According to DFT (r2SCAN), the (14-50) facet of Ag<sub>6</sub>Cd (space group R-3) has a specific surface energy of 0.89 J m⁻².

At the DFT (r2SCAN) level, the (101) facet of Ba<sub>5</sub>Ga<sub>6</sub>O<sub>14</sub> (space group Cmc2<sub>1</sub>) shows a specific surface energy of 0.84 J m⁻².